First-principles data

DFT-r2SCAN gives the Ga_Si defect in La2CaSi2 [P4/mbm] (substitution level 1/12) a substitution energy of 0.52 eV.
DFT-r2SCAN predicts that Ba substituting for La in monoclinic LaTaO4 [P21/c] (1 in 4) has a substitution energy of 4.41 eV.